When the (331) facet of Heusler Ru2ZrSn is calculated with DFT (r2SCAN), the surface formation energy is 2.40 J/m2. When NbSeS in P63/mmc is calculated with DFT-PBE, the D_calc is 4.60 g/cm^3, the E_hull (compound itself excluded from the hull) is 11 meV per atom, the cohesive energy of the solid is 5.19 eV per atom and the Fermi-level density of states is 1.02 per eV per atom. We ran DFT (r2SCAN) on LaNiGa3 in I4mm and found that its D_calc is 7.21 g/cm^3, its E_hull (compound itself excluded from the hull) is -6 meV per atom, its cohesive energy of the solid is 4.09 eV per atom and its Fermi-level density of states is 0.46 per eV per atom. When PbAcI in P-3m1 is calculated with r2SCAN+rVV10, the D_calc is 7.49 g/cm^3, the E_hull (compound itself excluded from the hull) is 161 meV per atom, the cohesive energy of the solid is 3.84 eV per atom and the Fermi-level density of states is 0.37 per eV per atom. We ran DFT (r2SCAN) on GaAl3O6 in Cm and found that its V/N is 9.6 Å^3/atom. When Dy3Ni6Al2 in Im-3m is calculated with DFT (r2SCAN), the formation energy is -0.56 eV per atom. We ran DFT (r2SCAN) on W6Mo2ReGa in P4/nmm and found that its V/N is 15.6 Å^3/atom. We ran r2SCAN+rVV10 on Ba2Ru3ZnP4 in P4/nmm and found that its total magnetic moment per atom is 0.00 μ_B/atom. We ran PBEsol on AlN: AlN with 1 Ge, 1 O and 1 H added, and 1 Al and 2 N removed, structure 2b5d43 and found that its E_rel (start = 0) is -2.36 eV. When KCl3 in Pnnm is calculated with r2SCAN+rVV10, the self-trapping energy EST of a hole is 0.79 eV, the ε_STH − ε_VBM is 2.45 eV and the hole hopping activation energy Ea is 0.07 eV. When CaNiGe in Pnma is calculated with DFT (r2SCAN), the formation energy is -0.54 eV per atom. When WSeBr in R3m is calculated with r2SCAN+rVV10, the formation energy is -0.43 eV per atom. We ran band alignment in G0W0 (on r2SCAN's bands) on the (010) facet of AgHgSeBr in Pmma and found that its ionization energy (G0W0) is 6.76 eV and its depth of the G0W0 conduction band minimum below the vacuum level at the most stable surface is 4.64 eV. When strontium-site sodium in Sr2SiSe4 in Pnma is calculated with r2SCAN+rVV10, against HSE06's band edges, the dopant acceptor ionisation energy from the valence-band edge is 0.88 eV and the distance of the deepest charge transition level from the closer band edge is 0.88 eV. We ran r2SCAN+rVV10 on the (01-14) surface of KNaThP2 in P-3m1 and found that its E_vac − E_VBM is 2.84 eV. We ran hybrid DFT (HSE06) on Li3LuBr6 in C2 and found that its calculated smallest direct gap is 5.77 eV.